DFT results

Formula	Symmetry	System	Theory	Result
rosiaite-type NiSb2O6	P-31m, #162	at 3 GPa	DFT-PBEsol	net magnetization 0.2 μ_B/atom
A15 Nb3Al	Pm-3n	at 4.5 GPa	hybrid DFT (HSE06)	mean atomic volume 17 Å³ per atom
Sr2Mg2ZnGa3Si4	Cm, #8	-	DFT-PBEsol	K_0 54 GPa
ScCo2Si2	I4/mmm	-	PBEsol+SOC	electronic density of states near the Fermi level (within about 0.4 eV) 0.554 states/eV per atom